DFT results

According to AM05, the (001) surface of K2SnTe3 in Cmce (4.4 Å film) has a VBM depth below vacuum of 5.17 eV.
According to PBE, AgCuNiSn in F-43m has an elastic constant C44 of 58.23 GPa.
At the PBE level, a substitutional Ir impurity at the Pt site (6-fold site) in RbKPt4Se6 in R3m (on 1 of 8 sublattice sites) (remark: doubtful: the moment doesn't fit the electron count, so bands are partly filled on this k-mesh) shows a total magnetic moment per cell of 0.783 μ_B and a maximum spin magnetic moment on a single atom of 0.223 μ_B.
At the PBEsol level, the (100) surface of K2HgO2 in I4/mmm (7.8 Å film) shows a VBM depth below vacuum of 2.85 eV.
At the PBEsol level, a neutral Se-on-Sb antisite (6-fold site) in a sheet of Sb2Se3 (periodic cell with 30 atoms) shows a thickness t measured between outermost atomic centres of 5.976 Å, a mean outward displacement of first-shell atoms from the defect site of -0.170 Å and a max. displacement of host atoms of 0.218 Å.
According to r²SCAN, Ba4Zr2SnPbO12 in I4/mmm (remark: doubtful: it includes the strain energy of another functional's geometry) has a mixing energy relative to Ba2ZrSnO6 and Ba2ZrPbO6 in the P4/mmm structure of -2.636 meV/atom.
At the PBEsol level, Cd2PI in P3m1 shows an atomic volume of 31.0 Å³ per atom.
According to PBEsol, the (110) face of Mg2CdO3 in I4/mmm (film 6.7 angstroms in thickness) has a VBM depth below vacuum of 4.63 eV.
At the PET-OMat-S+D3(BJ) (machine-learned potential) level, a neutral P vacancy in AlBNP in P-6m2 (48-atom cell, from the pure elements) shows an E_form of 5.29 eV.
According to PBEsol, the (001) face of tetragonal GeO2 (film 5.8 angstroms in thickness) has an electron affinity of 5.82 eV.
At the rev-vdW-DF2 level, Ta3WMo3 in R3m (ε_biaxial = -2.25%, strain plane (0001)) shows an electronic density of states near the Fermi level (within about 0.4 eV) of 0.486 states/eV per atom.
According to rVV10, Cl substituting for O (site 3 of 3) in CrO3 in Ama2 (1 in 24) has a total magnetic moment per cell of 1 μ_B and a maximum spin magnetic moment on a single atom of 0.214 μ_B.
At the PBE level, the (110) face of Fe2CoNi in P4/mmm (film 8.1 angstroms in thickness) (remark: doubtful: the cells may differ in a second way, such as a distortion that only some of them made, so their differences needn't come from the stated change) shows a net magnetization of 1.97 μB/atom.
According to PBEsol, a (0001) thin film of In (thickness ~14 Å, Ge replacing the outermost In atoms) (remark: doubtful) has an electronic density of states near the Fermi level (within about 0.2 eV) of 0.519 states/eV per atom.
At the PBE0@PBE level, the (11-20) face of Li2CdZnP2 in R3m (film 6.3 angstroms in thickness) shows a VBM depth below vacuum of 5.16 eV.
According to PET-OMat-S (machine-learned potential), the (11-20) face of SnGe2 in P3m1 (H-terminated 4.2 Å slab) has a γ (relative to bulk and molecular H2) of 0.272 J/m^2.